According to DFT-PBEsol, tetragonal Rh-Ni compound Rh2Ni3 (No. 139) has a minimum optical phonon frequency ω_min at the Γ point (imaginary modes negative) of 111.3 1/cm.
At the SCAN level, orthorhombic BiAlPAs (No. 25) shows an electronic DOS in a window of about ±0.2 eV centered on the Fermi energy of 0.257 states/eV per atom.
According to SOGGA, orthorhombic hafnium titanium vanadium oxide (Hf2TiVO8) (No. 47) has a magnetic moment per atom of 0.1 μ_B/atom.
At the DFT-PBEsol level, orthorhombic ordered Mg0.75Cd0.25F2 (No. 65) (+1.5% biaxial strain in the (100) plane) shows a conduction-band effective mass of 0.56 m0.
At the LMBJ level, trigonal cesium scandium cadmium chloride (CsScCdCl6) (No. 149) (remark: doubtful) shows a conduction-band effective mass of 6.79 m0.
According to DFT (r2SCAN), tetragonal Al-Cu compound Al3Cu4 (No. 139) (+1% uniaxial strain along [001]) has an electronic DOS in a window of about ±0.2 eV centered on the Fermi energy of 0.186 states/eV per atom, an E_strain of 0.337 meV/atom and a uniaxial stress σ (positive in tension) of 0.998 GPa.
At the HSE06+D3 level, monoclinic ordered Sn0.5Ge0.5S0.5Se1.5 (No. 11) (+3% biaxial strain in the (100) plane) shows a unit-cell edge length a of 6.144 Å, a cell length b of 3.769 Å, a cell length c of 13.01 Å, a density ρ of 5.075 g/cm3, a mean nearest-neighbour distance of 2.557 Å and a minimum distance from Ge to its nearest neighbors of 2.444 Å.
At the r2SCAN+rVV10 level, trigonal ScPbIO6 (No. 149) shows a volume per atom of 14 Å³ per atom.
At the GLLB-SC level, Zn4SSe3 (Pmm2) shows a conduction-band effective mass of 0.13 m0.
According to PET-OMat-S (machine-learned potential), trigonal Co-Al-Ni compound Co4Al3Ni3 (No. 156) has a modulus of rigidity (Hill average) of 64.04 GPa, an E_Hill of 168.5 GPa, a stiffness matrix element C11 of 231.3 GPa, a stiffness matrix element C12 of 118.0 GPa, a stiffness matrix element C13 of 95.89 GPa and a stiffness matrix element C33 of 291.1 GPa.
At the DFT-PBEsol level, ilmenite-type zinc metagermanate shows a conduction-band effective mass of 0.23 m0.
According to DFT (r2SCAN), orthorhombic Ca-Hf-Nb-Ir compound Ca2HfNb3Ir4 (No. 21) has a heat of formation of -0.7 eV atom⁻¹.
At the WC level, orthorhombic Al5Sb3Te3 (No. 25) shows a conduction-band effective mass of 0.19 m0.
According to DFT-PBEsol, WAu3 (Pmmn) (-0.75% uniaxial strain along [010]) has an electronic DOS in a window of about ±0.2 eV centered on the Fermi energy of 1.087 states/eV per atom, an E_strain of 0.420 meV/atom and a uniaxial stress σ (positive in tension) of -1.122 GPa.
According to PBEsol+DMFT, tetragonal Mn-Co-Ga compound MnCo5Ga2 (No. 139) has a largest long-lived d-shell local moment in the paramagnetic state of 3.217 μ_B and a maximum instantaneous local moment of a d shell of 3.455 μ_B.
At the GLLB-SC level, alpha-cadmium diphosphide (+2% biaxial strain in the (100) plane, other dimensions held) shows a directionally averaged hole effective mass (harmonic mean) of 0.642 m0.